{"formula": "BaPd4B", "sg": "Pnma, #62", "xc": "PBEsol", "calculated energy gap [eV]": 0.00}